AlSn2NbO6 in No. 38 was studied in MACE-MPA-0 (machine-learned potential) (remark: doubtful: it relaxed to a cell whose proportions differ from the given one's by over 8%), where its ΔHf equals -2.2 eV per atom.
CoNiAs in F-43m was studied in PET-OMat-S (machine-learned potential), where its ΔHf equals -0.2 eV per atom.
Within OFR2, Pb2SnCdTe4 in No. 166 (remark: doubtful: it includes the strain energy of another functional's geometry) is found to have a ΔHf of -0.4 eV per atom.
Within LDA, HgGaAlSe3Te in P1 (remark: doubtful: it includes the strain energy of another functional's geometry) is found to have a ΔHf of -0.5 eV per atom.
HgCd3S2Se2 in No. 160 was studied in HSE, where its ΔHf equals -0.6 eV per atom.
LuNi5 in No. 191 was studied in WC (remark: doubtful: it includes the strain energy of another functional's geometry), where its ΔHf equals -0.3 eV per atom.
Ti3Nb3Pt2 in No. 25 was studied in AM05 (remark: doubtful: it includes the strain energy of another functional's geometry), where its ΔHf equals -0.6 eV per atom.
Within r²SCAN, PbSn2ZnTe4 in No. 10 is found to have a ΔHf of -0.3 eV per atom.